Calculated properties

Crystal & Symmetry & System & Theory & Remark & Result & experiment \\
\hline
AuZn5 & Cmmm & - & r²SCAN & doubtful: two programs disagree under PBEsol & refractive index at 193 nm 0.661 & - \\
Au3AgIn5 & I-4m2, tetragonal & - & PBEsol & doubtful: two programs disagree under PBEsol & refractive index at 193 nm 0.790 & - \\
ordered Sn0.5Si0.5C3 & Amm2, orthorhombic & -1% uniaxial strain along [010] & r2SCAN+rVV10 & - & refractive index at 193 nm 1.058; extinction coefficient at 193 nm 0.944 & - \\
CdPbSeTe & P4/nmm & at 1 GPa & PBEsol & - & refractive index at 193 nm 1.266; extinction coefficient at 193 nm 1.728 & - \\
Yb2FeH6 & Fm-3m, cubic & - & PBEsol & - & refractive index at 193 nm 1.974; extinction coefficient at 193 nm 1.219; long-wavelength refractive index (mean over directions) 2.256; birefringence (extraordinary less ordinary index) 0.000 & - \\
TaW4Mo5 & P4/mmm, tetragonal & - & PBEsol & - & refractive index at 193 nm 0.953 & - \\
Pt2Cu3Au3 & Pm, monoclinic & Pm order with 33% unlike pairs & r²SCAN & doubtful: two programs disagree under PBEsol & refractive index at 193 nm 1.480 & - \\
CdHfF6 & P4/mmm & - & PBEsol & - & refractive index at 193 nm 1.681; extinction coefficient at 193 nm 0.245 & - \\
BiF3 & P63/mmc & at 10 GPa & PBEsol & doubtful: two programs disagree under PBEsol & refractive index at 193 nm 2.537 & BiF3 (phase not stated) at ambient pressure: refractive index = 1.74 (at 589 nm) \\
VCoNiSi3 & R3m, rhombohedral & +1.5% uniaxial strain along [1-100] & PBEsol & - & refractive index at 193 nm 1.668; extinction coefficient at 193 nm 2.681 & - \\
AuRhO2 & R-3m, rhombohedral & - & HSE06 & doubtful: two programs disagree under PBEsol & refractive index at 193 nm 1.749 & - \\
PdIn2F5 & P4/mmm, tetragonal & +2% biaxial strain in the (001) plane & r²SCAN & - & refractive index at 193 nm 1.105; extinction coefficient at 193 nm 1.288 & - \\